Simulation summary

1. BaPdSe2 (Cmcm), at 300 K: r²SCAN+rVV10 3rd-order/2nd-order force ratio in percent for thermal displacements with classical statistics 22, four-phonon share of heat-carrying phonon scattering in per cent 16, coherences' conductivity κC as a percentage of total lattice thermal conductivity 6